1. HNiOCl (No. 160): PBEsol+DMFT largest lasting moment of a d shell in the paramagnet 1.872 μB, largest instantaneous moment of a d shell 1.905 μB
2. CrMnSb2O8 (Cmmm), neutral He interstitial, 24-atom cell: PBEsol+DMFT (remark: not the ground state) largest lasting moment of a d shell in the paramagnet 3.885 μB, largest instantaneous moment of a d shell 3.957 μB
3. Au3Mn (No. 194), (0001) face, 9.4 Å film: PBEsol+DMFT (remark: not the ground state) largest lasting moment of a d shell in the paramagnet 4.009 μB, largest instantaneous moment of a d shell 4.073 μB
4. Nb2Ta3HfN6 (No. 156): PBEsol+DMFT largest lasting moment of a d shell in the paramagnet 0.032 μB, largest instantaneous moment of a d shell 1.569 μB
5. Ir2Fe (No. 164), (11-20) face, 4.0 Å film: PBEsol+DMFT largest lasting moment of a d shell in the paramagnet 2.467 μB, largest instantaneous moment of a d shell 2.769 μB
6. Pt8Fe (No. 139), (110) face, 11.7 Å film: PBEsol+DMFT largest lasting moment of a d shell in the paramagnet 2.976 μB, largest instantaneous moment of a d shell 3.105 μB
7. Fe2Mn4GeSi (No. 115): PBEsol+DMFT largest lasting moment of a d shell in the paramagnet 2.472 μB, largest instantaneous moment of a d shell 2.871 μB
8. NiCoTa (No. 107), (100) face, 4.7 Å film: PBEsol+DMFT largest lasting moment of a d shell in the paramagnet 0.730 μB, largest instantaneous moment of a d shell 1.546 μB, mass enhancement of the quasiparticles 2.023